Computed values

NiSi (nickel monosilicide) in Pnma, orthorhombic, point defect P(i), P replaces Si, displaced Si sits on a Ni site, displaced Ni goes off-lattice (lowest-energy site), 5 Ni/2 Si neighbours by DFT (r2SCAN) => smallest ħω of the three localized P modes in a rigid host lattice 35 meV, ħω_2 of P in the frozen host (ω1 ≤ ω2 ≤ ω3) 42 meV, vibrational quantum hν of P in a rigid host (stiffest of three modes) 50 meV